DFT results

With a hydrogen-like model (on r2SCAN+rVV10's band mass), we obtain for interstitial Mg in PbS in Cmcm (remark: a hydrogen-like estimate) a defect's donor level, below the conduction-band bottom of 0.00 eV and a defect's deepest level, from the nearer band edge of 0.00 eV.

Calculations on cubic osmium germanide (Os₃Ge₇) in Im3̄m with r2SCAN yield a calculated band gap of 0.00 eV.

With r2SCAN+rVV10, we obtain for rhombohedral Tl₂MgC₂O₆ in R3̄m a shear modulus of 20 GPa and a Young's modulus of 52 GPa.

With r2SCAN, we obtain for cubic Ho-Rh-Ga compound Ho₄RhGa₁₂ in Im3̄m a shear modulus of 59 GPa and a Young's modulus of 146 GPa.